Task: estimate the HSE06//r²SCAN+rVV10 result for a rearranged form of bare monoclinic HfO2(001), after adsorbing 5.7 HF per nm² (1.05 nm² cell) (remark: a rebuilt layer, which a real surface needn't reach).
Answer: ΔE<sub>vac</sub> vs. the unmodified surface (referenced to the potential deep in the slab) -0.34 eV